rhombohedral GeSi₃C₃Sn (space group R3m, no. 160) (uniaxial ε_[11̄00] = +1%, ε_⊥ = 0) was studied in DFT-PBEsol, where its calculated E_g equals 0.00 eV.
Within MACE-MPA-0+D3(BJ) (machine-learned potential), cubic CaSO₄ (space group F4̄3m, no. 216) (uniaxial strain ε = -0.5% along [001]) is found to have a lowest optical-branch frequency at the BZ center (negative for an imaginary mode) of -67.40 1/cm.
Co3Ni2Cu3Al8 (space group Pmm2) was studied in DFT-PBEsol, where its magnetization M equals 0.05 μ_B/atom.
zinc-blende Si₀.₅Ge₀.₅ was studied in DFT-PBE, where its Hill shear modulus equals 55.32 GPa, its aggregate Young's modulus Y (VRH) equals 133.1 GPa, its ΔE relative to R3 equals -144.1 meV atom⁻¹, its ν (Hill average) equals 0.203 and its hardness (Vickers, empirical estimate) equals 8.353 GPa.
Within DFT-PBEsol, monoclinic TiMoN₂ (space group C2/m, no. 12) is found to have a lowest optical-branch frequency at the BZ center (negative for an imaginary mode) of 87.84 1/cm.
rhombohedral Ta₂CrC₂ (space group R3̄m, no. 166) (spin polarisation off) was studied in DFT-PBE, where its density of states within about 0.4 eV of the Fermi energy equals 0.850 states/eV per atom.
Within WC, tetragonal NaIn₂ (space group I4/mmm, no. 139) is found to have a density of states within about 0.2 eV of the Fermi energy of 0.320 states/eV per atom and an average electron speed at the Fermi level of 9.190 10⁵ m/s.
rhombohedral MnS (space group R3̄m, no. 166) (lattice fixed to that of MnSe) was studied in DFT (r2SCAN), where its largest local magnetic moment (spin contribution) equals 4.465 μB. In experiments on unstrained MnS (α, Fm-3m), the ordered moment is 5 μB (for Mn, low temperature, neutron diffraction).